{"compound": "YB2C2", "space_group": "P4/mbm, No. 127", "system": "neutral carbon-site vacancy, 40-atom cell", "method": "DFT-PBEsol", "DOS near E_F (about ±0.4 eV) [states/eV per atom]": 0.176}
{"compound": "Mn2Na2AsSb", "space_group": "P4mm, No. 99", "system": "germanium replacing antimony, 1 in 4", "method": "DFT-PBEsol", "remark": "not the ground state", "DOS near E_F (about ±0.4 eV) [states/eV per atom]": 0.626, "spin polarisation in the vicinity of the Fermi level [%]": -15.41, "net spin magnetic moment per cell [μB]": 16.28, "maximum atom-resolved spin moment [μB]": 2.225}
{"compound": "rock salt ZrN", "space_group": "Fm-3m, No. 225", "system": "neutral zirconium-site vacancy, 32-atom cell", "method": "PBEsol+D3(BJ)-ATM", "DOS near E_F (about ±0.4 eV) [states/eV per atom]": 0.312}
{"compound": "TiZrSi4", "space_group": "C2/m, No. 12", "method": "DFT-PBEsol", "DOS near E_F (about ±0.4 eV) [states/eV per atom]": 0.290}
{"compound": "Pb4Si4C5Ge3", "space_group": "Pm, No. 6", "method": "DFT (LDA)", "DOS near E_F (about ±0.4 eV) [states/eV per atom]": 0.202}
{"compound": "WNbSSe3", "space_group": "P3m1, No. 156", "system": "neutral tungsten interstitial, 24-atom cell", "method": "DFT-PBEsol", "remark": "doubtful", "DOS near E_F (about ±0.4 eV) [states/eV per atom]": 0.337}
{"compound": "Nb2TiHfO8", "space_group": "Cm, No. 8", "method": "DFT-r2SCAN", "remark": "doubtful", "DOS near E_F (about ±0.4 eV) [states/eV per atom]": 0.196}
{"compound": "GeSi4C", "space_group": "Cm, No. 8", "method": "DFT-PBE", "DOS near E_F (about ±0.4 eV) [states/eV per atom]": 0.075}
{"compound": "RuNi2AgAl4", "space_group": "P4/mmm", "system": "Li substituting for Ag, 1 in 4", "method": "DFT-PBE", "DOS near E_F (about ±0.4 eV) [states/eV per atom]": 0.434}
{"compound": "Ge3Sn5", "space_group": "Cm, No. 8", "method": "DFT-r2SCAN", "DOS near E_F (about ±0.4 eV) [states/eV per atom]": 0.055}
{"compound": "Si2CGe", "space_group": "P63mc, No. 186", "system": "boron replacing carbon, 1 in 8", "method": "DFT-PBE", "DOS near E_F (about ±0.4 eV) [states/eV per atom]": 0.155}
{"compound": "Pt3S2Se4", "space_group": "C2/m, No. 12", "system": "neutral antisite selenium on the sulfur sublattice, 27-atom cell", "method": "rev-vdW-DF2", "DOS near E_F (about ±0.4 eV) [states/eV per atom]": 0.249}
{"compound": "PbCaTa2O6", "space_group": "I-42m", "system": "N substituting for O (2-fold site), 16.7% N", "method": "DFT-r2SCAN", "DOS near E_F (about ±0.4 eV) [states/eV per atom]": 0.233}
{"compound": "TiMoSe2Te2", "space_group": "P3m1, No. 156", "system": "bismuth replacing selenium (next to 3 Ti), 1 in 8", "method": "vdW-DF-cx", "DOS near E_F (about ±0.4 eV) [states/eV per atom]": 0.464}
{"compound": "hexagonal NbB2", "method": "DFT-PBEsol", "DOS near E_F (about ±0.4 eV) [states/eV per atom]": 0.329}
{"compound": "δ-MoN", "space_group": "P63mc", "system": "Sn substituting for Mo (site 2 of 2), 12.5% Sn", "method": "DFT-PBE", "DOS near E_F (about ±0.4 eV) [states/eV per atom]": 0.481}